Simulation summary

Compound & Symmetry & Case & Theory & Remark & Result \\
\hline
bare W(110) slab & - & one impact of a neutral 25 eV O atom, normal incidence, impact line 0.87 Å from a top W atom and 0.84 Å from another W atom 2.1 Å below the top, slab at 0 K, at peak force on the projectile & r²SCAN molecular dynamics & one trajectory, not a mean & force on the projectile 89.3 eV/Å; distance from the projectile to the nearest W atom 1.26 Å; depth of the projectile (below the host's highest atom, negative above it) -0.80 Å; kinetic energy of the projectile 13.88 eV \\
dissociation of adsorbed SiCl$_{4}$ into adsorbed SiCl$_{3}$ and Cl on the Ni-covered, Si-terminated NiSi$_{2}$(111) surface (15.6 Ni nm⁻²) & - & supercell area of 1.15 nm² & optB88-vdW//rev-vdW-DF2 & the same calculation in rev-vdW-DF2 missed its lab check on clean surfaces' barriers; DFT didn't follow the whole path; it binds differently on the clean surface & energy of the transition state less that on the clean surface, both relative to the gas -0.71 eV \\
amorphous multicomponent oxide with In, Ga and Zn cations in a mole ratio of 2:1:2 & - & H atom (neighbours Ga at 1.52 Å (which has 3 O), In at 2.15 Å (5 O); nearest O at 2.23 and 2.49 Å) at an O vacancy with one H 3.5 Å away (charge -1; as H on metal; the missing O was bonded to 1 In, 1 Ga and 1 Zn; the metals nearest to the vacant site are Zn at 1.7 Å, In at 1.9 Å, In at 2.4 Å, Zn at 3.3 Å and In at 3.4 Å) & LAK on r²SCAN geometries & such values missed their lab check, which had only other elements; a learned potential made the glass; it may ionize in a larger cell; metals trap two of the electrons, and in HSE06 such forms are almost never as stable as charge +1 & quadrupole coupling C_Q of ²H 0.105 MHz; field-gradient asymmetry η 0.13 \\
free-standing rutile (P42/mnm) SnO$_{2}$(110) slab with 6 cation layers & - & 2×1 cell, bare, 1 Zn on Sn sites and 1 O vacancy per 43 Å² cell, dopants in the outermost cation layer & PBEsol on r²SCAN+rVV10 geometries & not checked against measurements & solution energy (taking up wurtzite ZnO and giving off rutile SnO2) 0.463 eV per Zn; change on doping in the vacuum-level step (face near the dopants minus far face) -0.59 eV \\
Si (elemental silicon) & - & Ge–Zn complex (Ge$_{\mathrm{Si}}$–Zn$_{\mathrm{Si}}$), M$_{tot}$ = 2 μ_B at q = 0, M$_{tot}$ = 1 μ_B at q = -1 & HISS & the spin is unsure; such barriers missed their lab check, and real ones can be far lower & Marcus capture barrier (electron capture at charge 0) 0.97 eV; Marcus capture barrier (hole capture at charge -1) 0.11 eV \\
Ni in place of one Mo atom 1.7 Å below the Si-terminated hexagonal MoSi2(10-11) surface & - & - & r²SCAN+rVV10 on rescaled rev-vdW-DF2 geometries & the same calculation in rev-vdW-DF2 missed its lab check on pure metals & substitution energy (Ni taken from ferromagnetic solid Ni, Mo returned to solid Mo) 1.10 eV; segregation energy (from the like site 4.6 Å deep, negative if this site is favored) -0.74 eV \\
hexagonal 2H-WS$_{2}$ (P63/mmc) with S sites 2.08% occupied by Si (7.7×10²⁰ dopants/cm³) & - & layered bulk crystal, periodic neutral dopants, pristine r2SCAN+rVV10 cell, no SOC & HSE06 on r²SCAN+rVV10 geometries & not checked against measurements & shift of the conduction band edge on doping (aligned at the host's cores) 0.017 eV; spectral weight kept by the conduction band edge 96 %; share of the conduction band edge on Si 0.2 % \\
(0001) surface of β-Si$_{3}$N$_{4}$ bearing 6.0 NH$_{2}$ and 6.0 NH per square nanometer & - & band of the Si-N stretch of NH2 bonded to Si (2 modes per cell) at the reacting site after the step N-H* + Si(nPr)Cl3 → N-Si(nPr)Cl2* + HCl, 1.5 nm² surface cell & r²SCAN+rVV10 & such values missed their lab check in r2SCAN+rVV10; the product may have lower forms & harmonic wavenumber (intensity-weighted mean) 842 cm-1; harmonic wavenumber with D in place of H 805 cm-1 \\
amorphous multicomponent oxide with In, Ga and Zn cations in a mole ratio of 1:4:1 & - & Zn atom (neighbours O at 1.92, 1.95 and 2.03 Å; nearest metal Ga at 2.56 Å; 2.07 Å from the defect) at an O vacancy with one H 3.7 Å away (charge 0; as H on metal; the missing O was bonded to 3 Ga; the metals nearest to the vacant site are Ga at 1.5 Å, Zn at 2.1 Å, Ga at 2.6 Å, Ga at 3.1 Å and In at 4.0 Å) & LAK on r²SCAN geometries & a learned potential made the glass; this form is never the stable one in HSE06 & net s spin on the atom (in its PAW sphere) 0.058 electrons; net p spin on the atom (in its PAW sphere) 0.068 electrons; net d spin on the atom (in its PAW sphere) 0.016 electrons \\
(101)-oriented alpha-cristobalite SiO$_{2}$ with a silanol number of 4.9 OH/nm2 (all single silanols) & - & reaction OH* + tBuOH → OtBu* + H2O (surface group's replacement), cell area 1.63 nm² & r²SCAN+rVV10 & - & zero-point correction to the activation barrier (from the adsorbed state) -0.11 eV; zero-point correction to the transition-state energy (relative to the separated reactants) -0.08 eV; zero-point correction to the adsorption energy before reaction 0.03 eV; zero-point correction to the reaction energy (from the separated reactants to the separated products) -0.10 eV \\
fluorinated m-HfO$_{2}$($\bar{1}$11) with 18.3 F/nm² & - & reaction Hf* + 4 F* + 3 H2O(g) → Hf vacancy + HfF(OH)3(g) + 3 HF(g) at a top Hf atom (originally bonded to 6 F; already out on the surface, 6.3 Å from its lattice site), rebuilt surface geometry, in-plane cell area 1.31 nm² & r²SCAN+rVV10 & this method missed its lab check on which materials etch; the surface has many rebuilt forms, and lower ones may exist; the surface is metastable, as it has a lower form & overall reaction energy per atom removed 4.21 eV \\
Si2N2O & Cmc21 & C on N's site next to P on Si's site, charge +1, spin 1/2, about C1 symmetry, nucleus: O with 2 Si at 1.62 to 1.63 Å, 2.82 Å from the atom with the most spin & r²SCAN on HSE06 geometries & - & quadrupole coupling eQVzz/h of ¹⁷O -5.04 MHz; net spin on the atom (in its Voronoi cell) 0.023 electrons \\
fluorinated α-Al2O3(0001), with 10.2 F per nm² & - & ligand transfer F* + CCl4 → Cl* + CFCl3, which hands Cl to a top Al atom (originally bonded to 2 O and 2 F), 1.37 nm² cell & ωB97M-V//r²SCAN+rVV10 & r2SCAN+rVV10 missed its lab check on barriers; the starting site has a lower form & activation barrier (from the adsorbed state) 0.64 eV; transition-state energy (relative to the separated reactants) 0.21 eV; reverse barrier (from the adsorbed products) 0.61 eV; overall barrier (largest rise from any state to a later one, desorption included) 0.64 eV \\
fluorinated bixbyite Y2O3(111), with 3.1 bridging F per nm² & - & reacted HCOOH (split into CHO2 (on Y) and H (on O)), coverage 0.52 per nm² & r²SCAN on r²SCAN+rVV10 geometries & other products may be lower & shift of the vacuum level by the adsorbate (relative to the adsorbate-free surface) 0.01 eV \\
monoclinic ZrO2 & P21/c & Sc on Zr's site, net spin 2 μB at charge +1 and 1 μB at charge 0, in a metastable form at charge 0 & HISS & the same atoms are lower as another defect & mass-weighted displacement ΔQ between the charge states (+1/0) 2.74 amu^½ Å; largest displacement of an atom between the charge states (+1/0) 0.19 Å \\
amorphous multicomponent oxide with In, Ga and Zn cations in a mole ratio of 3:2:1 & - & O atom (of a hydroxyl; neighbours Zn at 2.14 Å (which has 5 O), In at 2.18 Å (5 O), In at 2.36 Å (6 O), In at 2.50 Å (6 O); H at 0.978 Å; 0.98 Å from the defect) at interstitial H (charge +1; as a hydroxyl; nearest metals In at 2.3 Å, In at 2.5 Å, In at 2.6 Å, Zn at 2.7 Å and In at 2.8 Å) & LAK with a full core hole on r²SCAN geometries & such values missed their lab check; a learned potential made the glass & shift of the onset of the O K-edge absorption (relative to the same atom without the defect) 2.10 eV; shift of the centroid of the O K-edge absorption (relative to the same atom without the defect) 0.95 eV \\